First-principles data

r²SCAN run on ScMn2Co9 (space group R-3m) finished: per-atom electron population of the occupied Sc(3d) states = 1.9, Sc 3d-band center vs. E_F (occupied states) = -2.45 eV, per-atom electron population of the occupied Mn(3d) states = 5.6, Mn 3d-band center vs. E_F (occupied states) = -2.55 eV, per-atom electron population of the occupied Co(3d) states = 7.8, Co 3d-band center vs. E_F (occupied states) = -2.93 eV
r²SCAN run on Sr3Ag3Ga8 (space group Immm) finished: per-atom electron population of the occupied Ag(4d) states = 9.8, Ag 4d-band center vs. E_F (occupied states) = -5.01 eV, per-atom electron population of the occupied Ga(4s) states = 1.2, Ga 4s-band center vs. E_F (occupied states) = -6.35 eV, per-atom electron population of the occupied Ga(4p) states = 2.4, Ga 4p-band center vs. E_F (occupied states) = -2.78 eV